| Compound | Symmetry | System | Theory | Remark | Result |
|---|---|---|---|---|---|
| galena (lead sulphide) | #225 | (001) surface, 6.0 Å thin film | AM05 | - | surface energy 0.11 J/m2 |
| BiK2O6Ta | #225 | - | WC | - | volume 13.8 Å³/atom |
| ordered Ge0.5Sn2Si0.5N4 | #6 | - | WC | doubtful: it includes the strain energy of another functional's geometry | energy of mixing from GeSi5N8 and GeSn5N8 in the Pm structure 44.45 meV/atom |
| (010)-oriented Mo3N4Ta surface | #12 | 5.7 Å thin film | GGA-PBEsol | - | work function 3.91 eV |
| ordered W0.5Mo0.5Se1.5Te0.25S0.25 | - | two-dimensional structure | GGA-PBEsol | doubtful | electron affinity 3.80 eV |
| Mo4Se5STe2 | - | sheet | PET-OMAD-S (machine-learned potential) | - | formation energy -0.61 eV/atom |
| GeHfO8SiSn | #2 | - | GGA-PBEsol | - | hole mass (harmonic mean over directions) 1.568 m_e |
| ZnCd3Te4 | P-43m | - | LDA | - | formation energy -0.38 eV/atom |
| Al6PAs4Sb | P3m1 | neutral P-on-Sb antisite, 48-atom cell, from the pure elements | GGA-PBEsol | doubtful: it includes the strain energy of another functional's geometry | formation energy -1.04 eV |
| NbReS8W2 | #25 | Ta-for-W substitution (site 2 of 2), substituted fraction x = 1/4 | r2SCAN+D3(BJ) | - | density of states within about 0.4 eV of the Fermi level 0.352 states/eV per atom |
| (100)-oriented GeO4Zr surface | #65 | 9.8 Å thin film | r²SCAN | - | mean distance to the nearest neighbour 1.905 Å; distance between the film's outermost nuclei 9.157 Å; shortest distance between two atoms 1.792 Å |
| (11-20)-oriented WC-type molybdenum mononitride surface | - | 7.2 Å thin film | GGA-PBE | - | mean distance to the nearest neighbour 2.120 Å; distance between the film's outermost nuclei 5.611 Å; shortest distance between two atoms 2.067 Å |